Calculated properties

CaPb3Te4 (Pm-3m)
functional: hybrid DFT (HSE06)
theoretical electronic band gap: 1.2 eV

Ti3SnC2 MAX phase (P63/mmc, hexagonal)
functional: hybrid DFT (HSE06)
theoretical electronic band gap: 0.0 eV

monoclinic ordered AgInSe0.5S1.5 (C2, monoclinic)
functional: hybrid DFT (HSE06)
theoretical electronic band gap: 1.4 eV

Mg2TaN3 (Cmc21)
functional: DD-RSH-CAM with spin-orbit coupling
theoretical electronic band gap: 4.9 eV